{"compound": "Pt4AuZn5", "space_group": "P4/mmm", "method": "r²SCAN", "average Bader volume of Pt [Å^3]": 18.3, "average Bader volume of Au [Å^3]": 19.5, "average Bader volume of Zn [Å^3]": 10.4}
{"compound": "tetragonal BaAl3Si", "space_group": "I4mm", "method": "r²SCAN", "average Bader volume of Ba [Å^3]": 25.9, "average Bader volume of Al [Å^3]": 17.9, "average Bader volume of Si [Å^3]": 32.9}
{"compound": "Eu3Ga4Ge6", "space_group": "C2/m", "method": "r²SCAN", "average Bader volume of Eu [Å^3]": 20.2, "average Bader volume of Ga [Å^3]": 19.2, "average Bader volume of Ge [Å^3]": 24.4}
{"compound": "monoclinic RbSbB2O6", "space_group": "Cc", "method": "r²SCAN", "average Bader volume of Rb [Å^3]": 23.6, "average Bader volume of Sb [Å^3]": 8.7, "average Bader volume of B [Å^3]": 1.7, "average Bader volume of O [Å^3]": 15.4}